{"compound": "α-cristobalite SiO2(101) surface with a single-silanol density of 4.9 nm⁻²", "system": "reaction O-Sn(NMe2)3* + H → O-Sn(NMe2)2* + HNMe2 (ligand's removal by a hydrogen atom; following O-H* + Sn(NMe2)4 → O-Sn(NMe2)3* + HNMe2; the grafted Sn is bonded to one O of the surface), surface supercell of 1.63 nm²", "method": "transition-state theory on rev-vdW-DF2//r²SCAN+rVV10", "remark": "not checked against measurements; a barrierless path may exist; a lower path may exist; the surface has already gained unpaired spins", "lg(k/s⁻¹), adsorbed state → TS, at 100 °C": 4.2, "lg(k/s⁻¹), adsorbed state → TS, at 200 °C": 6.1, "lg(k/s⁻¹), adsorbed state → TS, at 300 °C": 7.3, "lg(k/s⁻¹), adsorbed state → TS, at 400 °C": 8.2}